Simulation summary

Task: estimate the r2SCAN+U+rVV10 result for VNa2RbCl6 (space group #146).
Answer: net magnetic moment 0.20 μB/atom

Task: estimate the r2SCAN+U result for Mn3CrSn2P6O24 (space group #1).
Answer: net magnetic moment 0.00 μB/atom

Task: estimate the DFT-r2SCAN result for ZrMnSrN3 (space group #11).
Answer: net magnetic moment 0.00 μB/atom

Q: What does r2SCAN+U give for Pu2CoCdO8 (space group #65)?
A: The net magnetic moment is 0.00 μB/atom.

Task: estimate the r2SCAN+U result for MoCaO3 (space group #15).
Answer: net magnetic moment 0.00 μB/atom

Task: estimate the r2SCAN+rVV10 result for KTlNbCl6 (space group P-31c).
Answer: net magnetic moment 0.11 μB/atom

Task: estimate the DFT-r2SCAN result for Ga5CoU (space group #123).
Answer: net magnetic moment 0.00 μB/atom

Task: estimate the DFT-r2SCAN result for Sn2La8Si (space group #12).
Answer: net magnetic moment 0.08 μB/atom

Q: What does r2SCAN+U give for VNbO4 (space group #35)?
A: The net magnetic moment is 0.00 μB/atom.

Task: estimate the DFT-r2SCAN result for Ta2CoRh (space group P4/mmm).
Answer: net magnetic moment 0.00 μB/atom

Q: What does DFT-r2SCAN give for Pt7Fe3 (space group #12)?
A: The net magnetic moment is 1.23 μB/atom.

Task: estimate the r2SCAN+U+rVV10 result for CsInVCl6 (space group P312).
Answer: net magnetic moment 0.00 μB/atom

Q: What does r2SCAN+rVV10 give for Ag2KIBr8 (space group #2)?
A: The net magnetic moment is 0.00 μB/atom.

Task: estimate the r2SCAN+rVV10 result for RuPbAg2Br8 (space group #10).
Answer: net magnetic moment 0.00 μB/atom

Task: estimate the DFT-r2SCAN result for Ca3Gd2Sb3O14 (space group C2/m).
Answer: net magnetic moment 0.59 μB/atom

Q: What does r2SCAN+U give for WNaF6 (space group #12)?
A: The net magnetic moment is 0.12 μB/atom.

Q: What does r2SCAN+U give for Co3CaSi4O12 (space group #1)?
A: The net magnetic moment is 0.00 μB/atom.

Q: What does r2SCAN+U+rVV10 give for Fe2Cs6O5 (space group #8)?
A: The net magnetic moment is 0.00 μB/atom.

Task: estimate the DFT-r2SCAN result for La9In3O2 (space group P-3m1).
Answer: net magnetic moment 0.00 μB/atom

Task: estimate the DFT-r2SCAN result for Mn2Pd8Ga (space group Immm).
Answer: net magnetic moment 0.00 μB/atom

Task: estimate the DFT-r2SCAN result for Co19Ge12 (space group P1).
Answer: net magnetic moment 0.28 μB/atom

Task: estimate the DFT-r2SCAN result for Ti7Zn (space group I4/mmm).
Answer: net magnetic moment 0.00 μB/atom

Q: What does DFT-r2SCAN give for RhPt9Al2 (space group P4/mmm)?
A: The net magnetic moment is 0.19 μB/atom.

Task: estimate the DFT-r2SCAN result for Fe9Co7 (space group Pm-3m).
Answer: net magnetic moment 2.41 μB/atom